Simulation summary

| compound | space group | system | functional | remark | result |
|---|---|---|---|---|---|
| 4H-SiC | - | magnesium-silicon pair (Mg_Si–Si_C), on the quasi-cubic site of C and the quasi-cubic site of Si, net spin 1 μB at charge +3 and 2 μB at charge +2 | HISS | it has rearranged away from the named sites; one charge is never the lowest (negative U); this method missed its lab check | ε(3+/2+) − E_v 1.48 eV; E_c − ε(3+/2+) 2.20 eV |
| InN | - | lithium interstitial defect (Li_i) | r2SCAN with HSE06 band edges + a hydrogenic model with r2SCAN's band mass | an unsure finite-size correction; a lower state may be missing; this method missed its lab check | ε(+/0) − E_v 0.67 eV; E_c − ε(+/0) 0.01 eV |
| c-In2O3 | - | nitrogen-zinc pair (N_O–Zn_In), most stable configuration of each charge state | DD-r2SCAN | not checked against measurements | ε(4+/3+) − E_v 1.09 eV; rate of change with pressure of E_T − E_V for the (+4/+3) level -34 meV/GPa; pressure coefficient of the depth of the (+4/+3) charge transition level below the conduction band edge 70 meV/GPa |
| Si | - | carbon-sodium pair (C_Si–Na_i), μ_tot(q = +1) = 0 μB, μ_tot(q = 0) = 1 μB | HSE | one charge is never the lowest (negative U); the pair isn't bound at some charges | ε(+/0) − E_v 1.05 eV; E_c − ε(+/0) 0.10 eV |
| ZnO | - | nitrogen-zinc pair (N_O–Zn_i), most stable configuration of each charge state | HSE | not checked against measurements | ε(2+/+) − E_v 0.16 eV; rate of change with pressure of E_T − E_V for the (+2/+1) level -22 meV/GPa; pressure coefficient of the depth of the (+2/+1) charge transition level below the conduction band edge 38 meV/GPa |
| HfO2 | No. 29 | native oxygen interstitial (O_i), μ_tot(q = +1) = 1 μB, μ_tot(q = 0) = 0 μB | r²SCAN | one charge is never the lowest (negative U); this method missed its lab check | ε(+/0) − E_v 0.15 eV; E_c − ε(+/0) 4.79 eV |
| cubic diamond (C) | - | germanium-magnesium pair (Ge_C–Mg_C), μ_tot(q = +1) = 1 μB, μ_tot(q = 0) = 0 μB | DD-r2SCAN | it has rearranged away from the named sites | ε(+/0) − E_v 0.61 eV; E_c − ε(+/0) 4.97 eV |
| CuAu-I ordered In0.5Ga0.5As | No. 115 | gallium-site antimony (Sb_Ga), μ_tot(q = +2) = 0 μB, μ_tot(q = +1) = 1 μB | HISS | this method missed its lab check | ε(2+/+) − E_v 0.71 eV; E_c − ε(2+/+) 0.24 eV |
| zinc-blende BP | No. 216 | boron-site barium (Ba_B) | r2SCAN with HSE06 band edges | not converged with the cell's size; this method missed its lab check | ε(+/0) − E_v 0.56 eV; E_c − ε(+/0) 1.40 eV |
| GaN | - | aluminum-phosphorus pair (Al_Ga–P_N), μ_tot(q = +1) = 1 μB, μ_tot(q = 0) = 0 μB | r²SCAN | the pair isn't bound at some charges; one charge would lose its carrier to a band; depends on the cell's size; this method missed its lab check | ε(+/0) − E_v -0.08 eV; E_c − ε(+/0) 2.44 eV |
| α-Al2O3 | No. 167 | aluminum-site mercury (Hg_Al), μ_tot(q = +1) = 2 μB, μ_tot(q = 0) = 1 μB | HISS | this method missed its lab check | ε(+/0) − E_v 1.99 eV; E_c − ε(+/0) 7.46 eV |
| an adatom of Y on free-standing monolayer 1T-PtSe2 | - | - | rev-vdW-DF2 | the same atoms are lower as another defect; such values missed their lab check | ε(+/0) − E_v 0.29 eV; E_c − ε(+/0) 1.01 eV; (+1/0) transition level referenced to vacuum -5.57 eV; ε(0/-) − E_v 0.98 eV; E_c − ε(0/-) 0.32 eV; (0/-1) transition level referenced to vacuum -4.88 eV |
| rhombohedral YOF | - | gold interstitial defect (Au_i) | G0W0 from r2SCAN + r2SCAN relaxation energies | a lower state may be missing; spin-orbit coupling matters here, and is left out; less sure for a partly filled d or f shell; an unsure finite-size correction; the carriers may be the host's own; a charge may not be stable; the host's gap may be too narrow; not converged with the cell's size; not checked against measurements | ε(4+/3+) − E_v 0.30 eV |
| luzonite Ga0.75Al0.25As | No. 215 | ruthenium interstitial defect (Ru_i), chemically ordered alloy | DD-RSH-CAM | a lower state may be missing; less sure for a partly filled d or f shell; a charge may not be stable; this method missed its lab check | ε(2+/+) − E_v 0.29 eV; E_c − ε(2+/+) 1.60 eV |
| ordered In0.25Al0.75As | No. 215 | indium-site titanium (Ti_In), chemically ordered alloy | DD-RSH-CAM | less sure for a partly filled d or f shell; this method missed its lab check | ε(+/0) − E_v 0.39 eV; E_c − ε(+/0) 1.87 eV; ε(0/-) − E_v 1.52 eV; E_c − ε(0/-) 0.74 eV |
| CdTe | - | cadmium-site palladium (Pd_Cd) | HSE | spin-orbit coupling matters here, and is left out; less sure for a partly filled d or f shell; a charge may not be stable | ε(-/2-) − E_v 1.57 eV; E_c − ε(-/2-) 0.01 eV |
| one Y interstitial in hydrogenated amorphous silicon carbide, a-SiC:H, at 42% H | - | energetically preferred site of each cell, arithmetic mean over cells | PBEsol on r2SCAN geometries | not checked against measurements; the glass is a bond-switching model; a charge between them is left out, as it didn't stay on the guest; inside a band | ε(3+/+) − E_v -0.21 eV |
| C substituting for an outer N atom in free-standing monolayer MoSi2N4 | - | - | r2SCAN+rVV10+SOC | a shallow level, mostly set by the cell's size; depends on the cell's size; such values missed their lab check | ε(0/-) − E_v 0.39 eV; E_c − ε(0/-) 1.51 eV; (0/-1) transition level referenced to vacuum -5.08 eV |
| ordered Mg0.25Zn0.75Se | No. 215 | selenium-site tin (Sn_Se), chemically ordered alloy | DD-RSH-CAM | a charge may not be stable | ε(3+/2+) − E_v 1.25 eV; E_c − ε(3+/2+) 2.12 eV; ε(2+/+) − E_v 1.29 eV; E_c − ε(2+/+) 2.09 eV; ε(-/2-) − E_v 3.24 eV; E_c − ε(-/2-) 0.14 eV |
| ferroelectric orthorhombic ZrO2 | - | chlorine interstitial defect (Cl_i) | DD-RSH-CAM | a lower state may be missing; a charge may not be stable; the carriers may be the host's own; this method missed its lab check | ε(3-/4-) − E_v 5.96 eV; E_c − ε(3-/4-) 0.52 eV |
| PbZrO3 | No. 55 | zirconium-site boron (B_Zr) | r2SCAN with HSE06 band edges | a charge may not be stable; an unsure finite-size correction; the host's gap is unsure; the carriers probably lie mostly on the host's atoms; this method missed its lab check | ε(-/5-) − E_v 3.56 eV; E_c − ε(-/5-) 0.29 eV |
| Si2CN4 | No. 41 | titanium interstitial defect (Ti_i) | HSE | a lower state may be missing; less sure for a partly filled d or f shell; a charge may not be stable; the host's gap may be too narrow; this method missed its lab check | ε(0/-) − E_v 3.89 eV; E_c − ε(0/-) 1.90 eV; ε(-/2-) − E_v 4.10 eV; E_c − ε(-/2-) 1.68 eV |
| an extra Co atom in organosilicate glass (SiCOH) with one methyl group to three Si | - | mean over cells' lowest sites | DD-PBE0 on r2SCAN geometries | not checked against measurements; the glass is a bond-switching model | ε(2+/+) − E_v 4.60 eV; ε(+/0) − E_v 6.34 eV; ε(0/-) − E_v 8.12 eV |
| alpha-quartz GeO2 | P3121 | Hf on Ge's site next to N on O's site, in its lowest form at each charge | r²SCAN | the pair may not be bound; its two charges lie on unlike sites or axes; not checked against measurements | ε(0/-) − E_v 2.72 eV; rate of change with pressure of E_T − E_V for the (0/-1) level 5 meV/GPa; pressure coefficient of the depth of the (0/-1) charge transition level below the conduction band edge 37 meV/GPa |